orthorhombic Pt2ReMo (Pmm2, #25) by r2SCAN meta-GGA => compression modulus 322 GPa
HgF2 (P-3m1) by r²SCAN+D4 => magnetic moment 0.00 μ_B/atom
tetragonal PbMn2As2 (I4/mmm, #139) by r2SCAN meta-GGA => maximum local magnetic moment 3.86 μ_B, magnetization 0.00 T, absolute value of the spin polarization at EF 0.0 %, energy gain of the FM state over the most stable alternative spin configuration -295.4 meV per magnetic atom
MoI3 (R-3) by r²SCAN+rVV10 => magnetic moment 0.00 μ_B/atom
vacancy-ordered double perovskite Rb2GeCl6 (Fm-3m, #225) by GGA-PBE => density ρ 2.82 g cm⁻³, decomposition energy ΔEd (compound minus competing phases) 3 meV atom⁻¹, cohesive energy per atom 2.96 eV per atom
tetragonal LuNaRb2Br6 (I4/m, #87) by a fit to the RPA's screening (on r²SCAN's bands) => inverse screening length μ 1.20 Å⁻¹
cubic PbMgLi2 (F-43m, #216) by r2SCAN meta-GGA => formation energy -0.34 eV per atom
tetragonal Ni2SrP2 (I4/mmm, #139) by r2SCAN meta-GGA => magnetic moment 0.00 μ_B/atom
rhombohedral LiKB2O3F2 (R32, #155) by HSE06 hybrid DFT => calculated band gap Eg 7.52 eV
orthorhombic La2SeS2 (Pnma, #62), gap: G0W0, wavelength: 589, thickness: 500 by r²SCAN with independent particles and G0W0's gap => polarization anisotropy of the absorption onset 0.37 eV, α(589 nm) 0.03 per μm, photovoltaic efficiency limit for an absorber thickness of 500 nm 9.1 %, IPA optical dielectric constant 6.67
rhombohedral lanthanum gallium oxide by HSE06 hybrid DFT => calculated direct gap Eg^dir 5.62 eV, density ρ 7.26 g cm⁻³, decomposition energy ΔEd (compound minus competing phases) 12 meV atom⁻¹ [lab value: LaGaO3 (orthorhombic perovskite, Pnma): band gap 4.4 eV; LaGaO3 (perovskite, Pnma): density 7.208 g/cm³ (from unit-cell volume)]
beta-zirconium chloronitride, gap: HSE06, wavelength: 589, thickness: 500 by r²SCAN+rVV10 with independent particles and HSE06's gap, at long wavelengths => zero-frequency IPA refractive index n(0) 2.31, static birefringence Δn (IPA) 0.117
BaSrThO4 (Cmc21) by r2SCAN meta-GGA => density ρ 6.79 g cm⁻³, decomposition energy ΔEd (compound minus competing phases) 63 meV atom⁻¹, cohesive energy per atom 6.40 eV per atom
AgMnF3 (Pnma) by r²SCAN+rVV10 => largest altermagnetic band splitting 0.02 eV, mean altermagnetic spin-splitting energy ⟨ΔE⟩ 0.003 eV, stabilization energy of the best altermagnetic state over the best non-altermagnetic state 13.4 meV per magnetic atom
tetragonal Ni4Mn4H (I4/mmm, #139) by r2SCAN meta-GGA => formation energy -0.24 eV per atom
triclinic Sr8O18 (P-1, #2) by r2SCAN meta-GGA => magnetic moment 0.00 μ_B/atom
tetragonal NiRb2P2 (I4/m, #87) by HSE06 hybrid DFT => calculated direct gap Eg^dir 0.80 eV
orthorhombic AlCuCs4Te4 (I222, #23) by r2SCAN meta-GGA => magnetic moment 0.00 μ_B/atom
TeO3 (R-3c) by r2SCAN meta-GGA => formation energy -0.93 eV per atom [lab value: formation enthalpy -352 kJ/mol, or -0.911 eV/atom]
hexagonal ZnCsAs (P63/mmc, #194) by HSE06 hybrid DFT => calculated direct gap Eg^dir 1.15 eV
tetragonal Zr2ScSi2 (P4/mbm, #127) by r2SCAN meta-GGA => magnetic moment 0.16 μ_B/atom
NbMo2O8 (Cm) by r2SCAN meta-GGA => formation energy -2.33 eV per atom
chalcopyrite BeSnAs2 (I-42d) by HSE06 hybrid DFT => calculated direct gap Eg^dir 1.54 eV
BiBrCl2 (Pnma) by r²SCAN+D4 => formation energy -1.05 eV per atom